Simulation summary

r²SCAN gives the (0001) surface of TbMg2 (P63/mmc) a γ_surf of 1.00 J/m².